DFT results

crystal, system, method, remark, core-level Zn 2p binding-energy shift (relative to its element's mean in the defect-free film) [eV]
amorphous InGaZnO4, "Zn atom (neighbours O at 1.98, 1.99 and 2.00 Å; H at 1.60 Å; nearest metal Zn at 2.75 Å; 1.6 Å from the defect) at an O vacancy holding one H (charge -1; as H on metal; the missing O was bonded to 1 Ga and 3 Zn; nearest metals Zn at 1.8 Å, Zn at 1.9 Å, Zn at 2.0 Å, Ga at 3.0 Å and In at 3.3 Å)", HSE06 ΔSCF on r²SCAN geometries, "not checked against measurements; a learned potential made the glass; it may ionize in a larger cell; metals trap two of the electrons, and in HSE06 such forms are almost never as stable as charge +1; without the cell's charged background, about 0.2 eV higher per unit of positive charge", 0.15